Formula, Space group, Case, Functional, Result
Ca4O10Ti3, I4/mmm, 20 GPa, PBEsol+U, theoretical direct band gap 2.880 eV
BiLuMg2O6, R3, -, MS0, theoretical direct band gap 2.083 eV
Ga6InSb7, R3m, -, hybrid DFT (HSE06), theoretical direct band gap 0.432 eV
C18H12ClN3O3, P-1, -, GW (G0W0@r2SCAN), theoretical direct band gap 3.986 eV
Ga4SSe3, P63mc, "uniaxially strained by +2.4% along [1-100], zero transverse strain", DFT (r2SCAN), theoretical direct band gap 1.318 eV
Ca2LaNbO6, P21/c, +1% uniaxial deformation along [001], TASK, theoretical direct band gap 4.567 eV
Pb2Cd2SnS5, I4mm, -0.5% biaxial strain in the (110) plane, hybrid DFT (HSE06), "theoretical direct band gap 0.972 eV; elastic strain energy 0.580 meV/atom; average in-plane normal stress (+ tensile, − compressive) -0.579 GPa"
CuHfLiS4Zn, P222, -2% uniaxial deformation along [010], DFT (r2SCAN), theoretical direct band gap 1.681 eV